* Cd2S4SeZn3 in R3m, No. 160, (11-20) surface, 4.0 Å film: DFT-PBE CBM depth below vacuum 3.63 eV